* 4H-silicon carbide (P6₃mc, #186), interstitial B atom, 4H polytype, charge +1, C3v symmetry, local vibrational mode: the 2nd highest of 2, mostly of atoms other than the defect's B, in a phonon gap: r2SCAN meta-GGA squared amplitude of the normalized mass-weighted eigenvector on a C atom 1.74 Å from the defect B, largest of 3 such values 0.28, 2nd largest fractional contribution to the mode kinetic energy among the 3 C neighbours 1.74 Å away from the B of the defect 0.26, fraction of the mode's kinetic energy on a C atom 1.74 Å from the defect's B atom (3rd largest fraction among 3 such atoms) 0.26, squared amplitude of the normalized mass-weighted eigenvector on a Si atom 2.21 Å from the defect B, largest of 3 such values 0.03, 2nd largest fractional contribution to the mode kinetic energy among the 3 Si neighbours 2.21 Å away from the B of the defect 0.03, fraction of the mode's kinetic energy on a Si atom 2.21 Å from the defect's B atom (3rd largest fraction among 3 such atoms) 0.03